First-principles data

| compound | symmetry | case | method | remark | result |
|---|---|---|---|---|---|
| amorphous In-Ga-Zn oxide (In:Ga:Zn = 1:3:2) | - | Zn atom (bonded to 3 O at 1.82 to 1.97 Å), defect-free, quenched sample 8 | HSE06 on r²SCAN geometries | such values missed their lab check; a learned potential made the glass | C_Q (e²qQ/h) of ⁶⁷Zn 47.1 MHz |
| Ir(111) (clean surface) | - | ordered monolayer of the amine C10H6F17N (R-NH2 → RNH2*, R = 1H,1H,2H,2H-perfluorodecyl), surface density 3.14 molecules per nm², 2 in each cell | r²SCAN+rVV10 on rev-vdW-DF2 geometries | this kind of calculation missed its lab check; such changes were mostly too negative | coating-induced work function change -1.71 eV |
| monoclinic zirconia | - | platinum substituting for zirconium, total spin moment of 0 μB in the 0 charge state and 1 μB in the -1 charge state | HISS | one charge is never the lowest (negative U); this method missed its lab check | E(0/1-) - E_VBM 3.83 eV; E_CBM - E(0/1-) 2.31 eV |
| gaseous BMeF2 | - | name: difluoro(methyl)borane | binary-encounter-Bethe (BEB) theory on Hartree-Fock orbitals with an ωB97M-V threshold | this method missed its lab check | peak electron-impact total ionization cross section (TICS) 5.98 Å² |
| slab of Ge(111) whose top-layer atoms are each capped with one H | - | etch step (*Ge)GeH2(OH) + H2O(g) → *GeH + GeH2(OH)2(g) (H2O breaking the last Ge-Ge back bond), in-plane cell area of 1.25 nm² | HSE06-D3(BJ)//r²SCAN+rVV10 | its k-points omit Γ, so the gap may be too wide | lowest unoccupied eigenvalue of the reacted slab, referenced to the vacuum level, with no gas-phase products present -3.05 eV |
| F interstitial in 10:1:1 (In:Ga:Zn) amorphous In-Ga-Zn oxide | - | mean of the values at the individual sites | HISS | a learned potential made the glass; not checked against measurements; a lower hop is often missed; one hop doesn't show how mobile it is; the sites that gave a value needn't be typical | minimum migration barrier for a single F hop in the -1 charge state 1.24 eV |
| cubic yttrium oxide | - | bismuth substituting for yttrium, Y site with 6 O ligands, mean bond length 2.28 Å, net spin moment 0 μB when the charge is 0 and 1 μB when it is -1 | DD-r²SCAN | one charge is never the lowest (negative U); such values missed their lab check | photon energy of vertical emission on electron capture at charge 0, if radiative 0.19 eV; vertical photoionization energy for electron emission from charge state -1 2.82 eV |
| a shorted capacitor of tetragonal (P4mm) PbZr0.5Ti0.5O3 (001) between O-ended RuO2(101) electrodes | - | 11 cation planes thick, ending in (Zr,Ti)O2, ordered alloy, rutile RuO2 strained to fit the film, abrupt single-domain model | PBEsol with a finer k-mesh on r²SCAN+rVV10 geometries | the same calculation in HSE06 missed its lab check; the electrode is strained by up to 5.5%; an electrode reconstructed; sensitive to spin | electron barrier height for polarization directed away from the interface 1.94 eV; Schottky barrier for electrons Φ_Bn (P toward the contact) 0.89 eV; hole Schottky barrier height with polarization pointing away from the interface 0.49 eV; hole barrier Φ_h at the interface with positive bound polarization charge 1.53 eV |
| alpha-cristobalite SiO2 (101) surface carrying 4.9 × 10¹⁴ single silanols/cm² | - | band of the umbrella of CH3 bonded to Si (3 modes per cell) at the reacting site before the step O-SiMe3* + ZrCp(NMe2)3 → O-Zr(C5H5)(NMe2)2* + SiMe3(NMe2) (earlier: SiMe3(NMe2) binds at O-H and loses NMe2 as HNMe2), simulation cell of 1.6 nm² | rev-vdW-DF2 | such values missed their lab check in r2SCAN+rVV10 | harmonic vibrational frequency (intensity-weighted average) 1243 cm^-1 |
| a 2-atom Ta cluster on bare CoSi2(111), ending in a Si-Co-Si trilayer | - | lowest form found, unreacted with the surface | RPBE | the same calculation in r2SCAN+rVV10 missed its lab check | energy gain per atom on clustering of isolated adatoms (positive if clustering is favorable) -1.08 eV; energy required to detach a single atom from the cluster onto the bare surface as an isolated adatom -2.16 eV; excess energy per atom relative to the bulk metal 1.05 eV; cohesive energy per atom of the adsorbed cluster, including its bonding to the surface, vs. free atoms (positive = bound) 6.43 eV |
| a-In–Ga–Zn–O with cation ratio In:Ga:Zn = 1:2:1 | - | Ga atom (bonded to 4 O at 1.83 to 1.85 Å), undefected host, quenched structure no. 5 | HSE06 on r²SCAN geometries | such values missed their lab check; a learned potential made the glass; the sign means little, as η is near 1 | ⁷¹Ga C_Q 12.3 MHz |
| bare (110)-oriented Cu | - | band of the rock of CH3 bonded to N (the 3rd highest in wavenumber of 4 such; one mode per cell) at the reacting site after the step SiMe3(NMe2) → SiMe3* + NMe2*, simulation cell of 1.1 nm² | r²SCAN+rVV10 | not checked against measurements; the product may have lower forms | out-of-plane IR intensity per cell 0.0 km/mol |
| B diffusion into the Al-terminated γ-TiAl(110) surface | - | indices of the four-atom cell, 1.5 B atoms/nm², from its most stable site on the surface to that up to 2.15 Å deep | rev-vdW-DF2 | not checked against measurements | ZPE-uncorrected overall barrier 1.04 eV; zero-point energy correction to the barrier -0.01 eV; pre-exponential factor at 300 °C 6.8e+12 s⁻¹ |
| amorphous HfO2 with 6.7 F per nm² | - | F atom (bonded to B) of intact adsorbed BF3, coverage 0.84 per nm² | PBEsol ΔSCF on r²SCAN+rVV10 geometries | not checked against measurements; one small patch, and a learned potential made the glass; the surface is metastable, as it has a lower form | E_B(F 1s) − E_B(F 1s, F bonded to B in BF3 gas) -3.01 eV |
| InP | F-43m | cleavage on the (111) plane, cut between atomic planes 2.56 Å apart, with In outermost on one side and P on the other | DFT (r2SCAN) | - | cohesive stress at a rigid separation of 0.15 Å 8.44 GPa; cohesive stress at a rigid separation of 0.3 Å 13.0 GPa; cohesive stress at a rigid separation of 0.45 Å 15.1 GPa; cohesive stress at a rigid separation of 0.6 Å 15.7 GPa; cohesive stress at a rigid separation of 0.8 Å 15.3 GPa; cohesive stress at a rigid separation of 1.05 Å 13.6 GPa |
| adsorbed (CH3)3In on a bare TiC(100) surface | - | coverage 0.82 per nm², reacted: split into InC2H6 (on C) and CH3 (on C and Ti), 1 In-C bond opened | r²SCAN+rVV10 | this method missed its lab check; other products may be lower | reactive adsorption energy from the gas (negative if exothermic) -1.92 eV |
| a-In–Ga–Zn–O with cation ratio In:Ga:Zn = 1:4:1 | - | Ga atom (bonded to 4 O; 3.77 Å from the defect) at an O vacancy with one H 2.6 Å away (charge -1; as H on metal; the missing O was bonded to 1 In and 2 Ga; the metals nearest to the vacant site are Ga at 1.4 Å, In at 1.9 Å, Ga at 2.1 Å, Zn at 3.1 Å and Ga at 3.4 Å) | DFT (r2SCAN) | not checked against measurements; a learned potential made the glass; metals trap two of the electrons, and in HSE06 such forms are almost never as stable as charge +1; without the cell's charged background, about 0.2 eV higher per unit of positive charge; with the core hole its sign may differ | initial-state Ga 1s binding energy relative to the average for gallium in the defect-free film 0.05 eV; initial-state Ga 1s core-level shift (CLS) from the same atom's binding energy in the pristine structure 0.08 eV |
| V_O near the SiO2/Si0.5Ge0.5(001) interface, Si0.5Ge0.5 strained to Si | - | 2.0 Å into the amorphous SiO2 from interface 1, total charge 0, reaction: Si-Si + HF → Si-F + H-Si | DFT (r2SCAN) | one path at one site in one model; an end point may not be fully relaxed; more than one step, with one saddle converged; not checked against measurements | E_TS − E(site⁰) − E(HF, gas) 0.85 eV |
| non-crystalline In2O3 | - | O atom (bonded to 3 In; 3.91 Å from the defect) at interstitial H (charge -1; as a hydroxyl; nearest metals In at 2.6 Å, In at 2.7 Å, In at 2.8 Å, In at 3.5 Å and In at 3.6 Å) | DFT (r2SCAN) | such values missed their lab check; a learned potential made the glass; the structure isn't a minimum in HSE06; it may ionize in a larger cell; metals trap two of the electrons, and in HSE06 such forms are almost never as stable as charge +1; includes a lasting rearrangement of the glass | oxygen-17 quadrupolar coupling C_Q 5.69 MHz; electric field gradient asymmetry parameter 0.23 |
| aqueous cleavage of the Si-O bond of SiF-O at a bridgehead of the cage Si(OSiH2O)3SiH (a cluster model of SiO2) by HF with H3O⁺ | - | associative route in 1 M pre-associated etchant with 3 extra explicit solvent waters | r²SCAN-D4/SMD//B3LYP-D4 | this method missed its lab check; in ωB97M-V/SMD it lies below a neighboring minimum, so is no barrier from that side | ΔG(separated reactants → TS2) at 25 °C (H transfer) 45.5 kJ/mol; G(TS3, Si-O breaking) − ΣG(isolated reactants) at 25 °C 51.1 kJ/mol |
| 2H-stacked MoSe2 (P63/mmc) in which hafnium substitutes for 4.17% of the molybdenum atoms (impurity density 6.7×10²⁰ cm⁻³) | - | periodically doped bulk layered solid, neutral dopants, cell held at the pristine r2SCAN+rVV10 size and shape, no spin-orbit interaction | LAK on r²SCAN+rVV10 geometries | not checked against measurements; its carriers are neither clearly free nor bound | dopant-induced energy shift of the lowest-lying state split from the valence-band edge -0.530 eV; weight of the lowest split VBM level in the spectral function 11 %; energy shift upon doping of the second-lowest component of the split valence band maximum 0.116 eV; share of the valence-band-edge spectral weight in the second-lowest split level 86 % |
| bare (110)-oriented W | - | band of the symmetric W-C stretch of C bonded to Mo, O and three W (mixed with the skeletal bend at C bonded to Mo, O and three W; the lower in wavenumber of 2 such; one mode per cell) at the reacting site after the step Mo(CO)6 → Mo(CO)5* + CO*, simulation cell of 1.1 nm² | rev-vdW-DF2 | the product may have lower forms | average length of the stretching bonds 2.215 Å |
| CH3CH2I* dissociation to C2H5* + I* on CH2CHCH2/Rh(111) with 3.0 CH2CHCH2 species/nm² | - | A = 1.01 nm² | harmonic transition-state theory on r²SCAN+rVV10//rev-vdW-DF2 | the same calculation in rev-vdW-DF2 missed its lab check on clean surfaces' barriers; any barrier to entering the layer is left out; the slab's lower magnetic state isn't used | common logarithm of the reaction probability per surface collision from the gas phase at 300 °C, layer blocking not included 0.0 |
| InGaZnO4 (R3m) with V on 11.1% of the In sites (1.4×10²¹ cm⁻³) | - | crystal with Ga and Zn in separate layers, periodic array of neutral dopants, at the undoped r2SCAN lattice, site symmetry m, no spin-orbit coupling | TASK on r²SCAN geometries | not checked against measurements; another form is close in energy, and other methods may prefer it; the relaxation didn't fully converge; one dopant per cell can't show mixed charge states | number of free carriers per dopant atom in the host bands 0.00 |
| hydrogenated amorphous carbon (a-C:H) with 36% H (modelled as C96H54) | - | reaction C=C + NH3 → C(NH2)-CH of one molecule with one C=C bond, at one 1.35 Å bond picked for a low transition state and for a low product, with the attacked C bonded to 1 H and 2 C, and the double bond's other C to 1 H and 2 C at angles of 118° and 126° to the bond, before the molecule comes | r²SCAN+rVV10 | the glass is a bond-switching model | net charge on the attacked C by Bader partitioning -0.13 e; Bader charge on the other C of the double bond 0.01 e |
| β-Si3N4(0001) with 6.0 F and 6.0 NH per nm², after adsorbing 4.0 HF per nm² | - | removal of one surface atom as NH3(g), 1.50 nm² cell | RPBE//r²SCAN+rVV10 | not checked against measurements; a rebuilt layer, which a real surface needn't reach; an upper bound | energy of removal at the most favourable site found, using surface ligands where any are needed 0.65 eV |
| the reaction Co(CH2CHCH2)(CO)3* → Co(CH2CHCH)(CO)3* + H* on Co(0001) | - | - | optB88-vdW//rev-vdW-DF2 | the same calculation in rev-vdW-DF2 missed its lab check; a ligand is bound by another atom than usual; it probably has a faster way to split | E_TS − E_IS, with the adsorbed reactant as initial state 0.56 eV |
| InGaZnO4 in the R3m structure with 11.1% P occupancy of the Zn positions (dopant density 1.4×10²¹ cm⁻³) | - | layered Ga/Zn ordering, periodically repeated neutral impurities of C_s symmetry, r2SCAN lattice of the pure host crystal, spin-orbit coupling not included | HSE06 on r²SCAN geometries | this method missed its lab check; the host is distorted throughout the cell; another form is close in energy, and other methods may prefer it | electron effective mass from the plasma frequency 0.487 m₀; intraband plasma frequency 1.97 eV |
| gaseous MoCpCl(CO)2 | - | name: dicarbonylchloro(cyclopentadienyl)molybdenum | G0W0@ωB97X-D3(BJ)//ωB97X-D3(BJ) | not checked against measurements; a ground state's spin is unsure | E_B of occupied level 7 (numbered from the HOMO, degenerate levels grouped) 13.9 eV; E_B of occupied level 8 (numbered from the HOMO, degenerate levels grouped) 14.2 eV; E_B of occupied level 9 (numbered from the HOMO, degenerate levels grouped) 14.2 eV; E_B of occupied level 10 (numbered from the HOMO, degenerate levels grouped) 14.7 eV; E_B of occupied level 11 (numbered from the HOMO, degenerate levels grouped) 14.8 eV; E_B of occupied level 12 (numbered from the HOMO, degenerate levels grouped) 15.2 eV |
| bare, unpassivated (10-10) AlN | - | N atom (bonded to 2 C and Hf) of intact adsorbed Hf(NEtMe)4, 0.59 nm⁻² coverage | r²SCAN+rVV10 | partly dissociated, with a bond stretched by over 18%; at best metastable, as a reacted form is lower | N-C bond distance 1.45 Å; N-Hf bond distance 2.05 Å; Δz above the uppermost heavy atom of the adsorbate-free surface 3.8 Å |
| rock salt GaN with Li on 8.33% of the cation sites and Ti on 16.7% of the cation sites | - | stress-free, one quasi-random Ga36Ti8Li4N48 cell | HSE06 on r²SCAN+rVV10 geometries | not checked against measurements | ΔE_VBM with respect to the wurtzite phase (aligned at anion sites) -0.63 eV; lowest unoccupied level relative to that of the wurtzite phase, aligned at the anions -0.39 eV |
| single arsenic vacancy near the interface of fully strained Al0.25Ga0.75As on (001)-oriented GaAs | - | d = 3.5 Å from interface 1 into GaAs, NN: 4 Ga | hybrid DFT (HSE06) | one site in one model; a metastable level; the defect moves or rebonds away from this site; not converged with the cell's size; this method missed its lab check; includes rebonding | defect transition level above the valence band of GaAs for charge -1 → -2, without lattice relaxation after the transition 1.61 eV; lattice relaxation energy following the vertical -1 → -2 transition 0.42 eV; defect transition level above the valence band of GaAs for charge -2 → -1, without lattice relaxation after the transition 0.39 eV; lattice relaxation energy following the vertical -2 → -1 transition 0.80 eV; mass-weighted displacement ΔQ between charge states -1 and -2 19.0 amu^½ Å |